Computed values

At the PBEsol on r2SCAN+rVV10 geometries level, an unsupported 6-cation-layer (100) slab cleaved from ferroelectric o-ZrO2 (Pca21) (spontaneous polarization along c, 1×2 cell, bare surfaces, co-doped with 1 Al (on Zr) and 1 F (on O) per 51 Å², dopants in the subsurface (second) cation plane) (remark: the same calculation in r2SCAN+rVV10 missed its lab check; the doped film is only metastable with the dopants in the middle) shows a ΔE_seg vs. mid-slab site (< 0 if segregation is favored) of -0.657 eV per Al.

At the r2SCAN+rVV10 level, free-standing GeO2 in the rutile structure (P42/mnm, (110) slab, thickness = 6 cation layers) ((2×1) surface supercell, unpassivated, 2 Al_Ge + 1 V_O per 36 Å², dopants in the top cation layer) (remark: this method missed its lab check) shows a ΔE_seg vs. mid-slab site (< 0 if segregation is favored) of -0.549 eV per Al.

According to PBEsol on r2SCAN+rVV10 geometries, a free-standing (001) film of 6 cation layers cut from antipolar orthorhombic (Pbca) HfO2 (indexed on a 10.0 × 5.2 × 5.0 Å cell, bare, doped with 2 Al for Hf and 1 O vacancy per 52 Å² cell, dopants in the second cation layer) (remark: the same calculation in r2SCAN+rVV10 missed its lab check; includes a move of the O vacancy to the surface; the doped film is only metastable with the dopants in the middle) has a ΔE_seg vs. mid-slab site (< 0 if segregation is favored) of -0.836 eV per Al.